Calculated properties

crystal	system	theory	remark	activation energy relative to the separately adsorbed reactants [eV]
reaction RhCp(CO)2* + O* → Rh(cyclo[CCHCHCHCH])(CO)2* + OH* on Rh(211) precovered with 7.9 O per nm²	supercell area of 1.78 nm²	optB88-vdW//rev-vdW-DF2	the same calculation in rev-vdW-DF2 missed its lab check on clean surfaces' barriers; the layer rearranges into a higher form than its reference, and a lower one may exist; an adsorbate's ring lies on the surface, and has nearly left its metal; the barrier may be too high, as the path starts above the reactants' lowest state	1.69